With PET-MAD-S 1.6 (machine-learned potential), we obtain for Hf2SiGe [Pmn21] a volume of 17.5 Å³/atom.
Calculations on B1 zinc selenide with HSE06 hybrid DFT yield a mean density of states in a window of roughly ±0.2 eV centred on E_F of 0.153 states/eV per atom and a Fermi-surface average of v_F of 3.958 10⁵ m/s.
With GGA-PBEsol, we obtain for trigonal PNO [P32] a volume of 11.3 Å³/atom.
Calculations on ScRhNiCd [F-43m] with GGA-PBEsol yield a formation enthalpy of -0.44 eV/atom.
With r2SCAN meta-GGA, we obtain for orthorhombic PbMn3 [Cmcm] (remark: doubtful) a lowest Γ-point phonon frequency excluding acoustic modes (imaginary reported as negative) of 68.99 1/cm.
Calculations on MgScPt [Cmcm] (-4.5% biaxial strain in the (001) plane, other dimensions held) with r2SCAN meta-GGA yield a lowest Γ-point phonon frequency excluding acoustic modes (imaginary reported as negative) of 72.38 1/cm.
With HSEsol, we obtain for cubic InRh2Cd [Fm-3m] a lowest Γ-point phonon frequency excluding acoustic modes (imaginary reported as negative) of 168.8 1/cm.
Calculations on Ba6ZrSe5S3 [Fmm2] with MACE-MPA-0 (machine-learned potential) yield a formation enthalpy of -1.92 eV/atom.
With PBEsol+SOC, we obtain for cooperite (platinum(II) sulfide) ((100)-plane biaxial strain: -3%) a calculated minimum direct energy gap of 0.409 eV. Experiment gives unstrained PtS (P42/mmc) a band gap of 0.64 eV (thermal gap).
Calculations on CoSnSi [P21/m] with MACE-MPA-0 (machine-learned potential) yield a lowest Γ-point phonon frequency excluding acoustic modes (imaginary reported as negative) of 79.61 1/cm.
With GGA-PBEsol, we obtain for cubic RhRuTa2 [Fm-3m] a mean density of states in a window of roughly ±0.2 eV centred on E_F of 1.470 states/eV per atom and a Fermi-surface average of v_F of 3.298 10⁵ m/s.
With GGA-PBEsol, we obtain for ScPb [Cmcm] a mean density of states in a window of roughly ±0.2 eV centred on E_F of 0.636 states/eV per atom and a Fermi-surface average of v_F of 4.223 10⁵ m/s.
Calculations on orthorhombic GeSi9C2 [Pmm2] (+2.4% strain along the [100] axis, no transverse cell relaxation) with MS0 (remark: doubtful: the gap is so narrow that the bands may be crossed or inverted) yield a calculated minimum direct energy gap of 0.134 eV.
Calculations on tetragonal SnCuY [P4/nmm] with GGA-PBEsol yield a C33 of 143.5 GPa, a C44 of 31.29 GPa, a Drude plasma energy ħω_p averaged over directions of 3.236 eV, a Drude ħω_p (ab-plane component) of 3.523 eV, an unscreened plasma frequency along c of 2.567 eV and an orientation-averaged ρλ product of 25.63 10⁻¹⁶ Ω m².
With GGA-PBEsol, we obtain for cubic TiSe2 (titanium diselenide) [Fd-3m] (in the TiS2 lattice) a mean density of states in a window of roughly ±0.4 eV centred on E_F of 0.324 states/eV per atom.
Calculations on monoclinic Mg2CdS2O [Cm] with DSH yield a calculated electronic band gap of 2.46 eV.